DFT results

| Compound | Space group | Functional | Result |
|---|---|---|---|
| KHg2AlS4 | No. 23 | DFT-PBEsol | cell volume per atom 25 Å³ per atom |
| KNaCs2Se2 | P4mm | r2SCAN0 | absorption edge at α = 10 μm⁻¹ 4.065 eV; optical reflectivity at a wavelength of 589 nm 10.49 %; RI at 589 nm 1.958; imaginary part of the refractive index at 589 nm 0.000; RI at 193 nm 1.777; imaginary part of the refractive index at 193 nm 1.115 |